formula; space group; case; method; result
ZnHgTe2; P3m1; +1.5% biaxial strain in the (11-20) plane; HSE06; "calculated minimum direct band gap 0.547 eV; strain energy Es 3.295 meV atom⁻¹; mean biaxial stress (tension positive) 1.153 GPa"
monoclinic InGaAlN3; Cm, monoclinic; biaxially strained by +1.6% in the (010) plane; DD-RSH-CAM; calculated minimum direct band gap 2.427 eV